First-principles data

Q: What does r2SCAN + SOC give for monoclinic Na2ZnHf2Se6 (C2/m)?
A: The valence-band spin splitting is 0.00 meV, the valence-band spin-splitting coefficient α is 0.00 eV Å, the CB spin splitting is 0.00 meV and the spin-splitting coefficient α_CB is 0.00 eV Å.

Q: What does r2SCAN + SOC give for triclinic In2SiSe3 (P-1)?
A: The valence-band spin splitting is 0.00 meV, the valence-band spin-splitting coefficient α is 0.00 eV Å, the CB spin splitting is 0.00 meV and the spin-splitting coefficient α_CB is 0.00 eV Å.

Task: estimate the r2SCAN + SOC result for monoclinic C11H14O4 (P2_1).
Answer: valence-band spin splitting 0.00 meV and CB spin splitting 0.00 meV

Task: estimate the r2SCAN + SOC result for monoclinic SrGe2O5 (C2/c).
Answer: valence-band spin splitting 0.00 meV, valence-band spin-splitting coefficient α 0.00 eV Å, CB spin splitting 0.00 meV and spin-splitting coefficient α_CB 0.00 eV Å